## arsenopyrite-type RuSbTe (space group P21/c)
r²SCAN results
⟨d⟩ from the Sb site to its 4 NNs: 2.670 Å

## Sn2AgSb3 (space group Cc)
GGA-PBEsol results
⟨d⟩ from the Sb site to its 4 NNs: 2.795 Å

## In3GaSb4 (space group Pm)
r²SCAN results
⟨d⟩ from the Sb site to its 4 NNs: 2.796 Å

## Sc3Cd3Sb3SeS2 (space group Cm)
HSE results
⟨d⟩ from the Sb site to its 4 NNs: 2.792 Å

## In2Al2SbAs3 (space group Cm)
r²SCAN results
⟨d⟩ from the Sb site to its 4 NNs: 2.710 Å

## Zn2Sb2O7 (space group C2/c)
r²SCAN results
⟨d⟩ from the Sb site to its 4 NNs: 1.906 Å

## AlGa2InSb2As2 (space group Cm)
r²SCAN results
⟨d⟩ from the Sb site to its 4 NNs: 2.688 Å

## InGa2SbAs2 (space group Cm)
r²SCAN results
⟨d⟩ from the Sb site to its 4 NNs: 2.680 Å

## Hg2Ge2P3Sb (space group C2)
GGA-PBEsol results
⟨d⟩ from the Sb site to its 4 NNs: 2.679 Å

## AlIn3Sb3As (space group Cm)
HSE results
⟨d⟩ from the Sb site to its 4 NNs: 2.785 Å

## GaInSbAs (space group Pm)
r²SCAN results
⟨d⟩ from the Sb site to its 4 NNs: 2.708 Å